Calculated properties

Formula & Space group & Case & Functional & Bader charge on B [e] & Boron atomic volume V from Bader partitioning [Å^3] \\
\hline
Ti2CN & I41/amd & B migration by the interstitial mechanism, at the highest saddle for diffusion within the (001) plane, B next to 1 N and 1 C & r2SCAN & 1.31 & 3.6 \\
Hf (hafnium metal) & P6$_{3}$/mmc & B trapped at a vacancy, B next to 6 Hf & r2SCAN & -2.19 & 15.4 \\